Computed values

crystal & space group & functional & r2SCAN gap with the coupling [eV] \\
\hline
orthorhombic Be$_2$O$_7$Rb$_2$Si$_2$ & Pnn2, #34 & r2SCAN with spin–orbit coupling & 5.10 \\
BaZnS2 & Pnma & r2SCAN with spin–orbit coupling & 2.59 \\